compound	case	functional	result
gaseous AlMe2(SiMe3)	name: dimethyl(trimethylsilyl)aluminium	ωB97M-V//ωB97X-D3(BJ)	Si 3p contribution to the orbital from which the electron is removed in vertical ionisation 34 %; C 2p contribution to the orbital from which the electron is removed in vertical ionisation 27 %; Al 3p contribution to the orbital from which the electron is removed in vertical ionisation 17 %; H 1s contribution to the orbital from which the electron is removed in vertical ionisation 9 %; root-mean-square radius of the orbital emptied on vertical ionisation 2.2 angstrom
gaseous SiHFCl	name: chlorofluorosilyl radical	ωB97M-V//ωB97X-D3(BJ)	Si 3p contribution to the orbital from which the electron is removed in vertical ionisation 45 %; Si 3s contribution to the orbital from which the electron is removed in vertical ionisation 20 %; Cl 3p contribution to the orbital from which the electron is removed in vertical ionisation 14 %; H 1s contribution to the orbital from which the electron is removed in vertical ionisation 8 %; F 2p contribution to the orbital from which the electron is removed in vertical ionisation 6 %; fraction of the vertically ionized orbital outside the occupied free-atom shells 5 %
gaseous Si(nPr)F2	name: difluoro(propyl)silicon	ωB97M-V//ωB97X-D3(BJ)	Si 3p contribution to the orbital from which the electron is removed in vertical ionisation 42 %; Si 3s contribution to the orbital from which the electron is removed in vertical ionisation 22 %; C 2p contribution to the orbital from which the electron is removed in vertical ionisation 13 %; F 2p contribution to the orbital from which the electron is removed in vertical ionisation 12 %; H 1s contribution to the orbital from which the electron is removed in vertical ionisation 5 %; fraction of the vertically ionized orbital outside the occupied free-atom shells 6 %
gaseous SiCl	name: chlorosilylidyne radical	ωB97M-V//ωB97X-D3(BJ)	Si 3p contribution to the orbital from which the electron is removed in vertical ionisation 86 %; Cl 3p contribution to the orbital from which the electron is removed in vertical ionisation 10 %; root-mean-square radius of the orbital emptied on vertical ionisation 1.7 angstrom